Crystal, Symmetry, System, Functional, Remark, Highest optical phonon frequency at Γ [cm^-1]
Ga2Al3P4As, Imm2, at 8 GPa, GFN1-xTB (tight binding), without LO-TO splitting, 471
MgCd₂ZnSe₄, Amm2, -, r²SCAN, without LO-TO splitting, 293
Rb₂AuCuSe₂, C2/m, using the Cs₂AuCuSe₂ cell parameters, r²SCAN+D3(BJ)-ATM, without LO-TO splitting, 302
Ag₂HgSiS₃Te, Cm, -, GGA-PBEsol, without LO-TO splitting, 493